Computed values

Within rev-vdW-DF2, the acetylacetonate species Rh(C2H4)(acac) adsorbed on the (211) face of rhodium (acac: acetylacetonate) is found to have a shortest bond from adsorbate Rh to surface Rh of 2.56 Å, a shortest bond from adsorbate C to surface Rh of 2.18 Å, a shortest bond from adsorbate O to surface Rh of 2.14 Å, a longest Rh-C bond length within the adsorbate of 2.19 Å, a longest C-C bond length within the adsorbate of 1.51 Å and a Rh-O bond length within the adsorbate of 2.17 Å.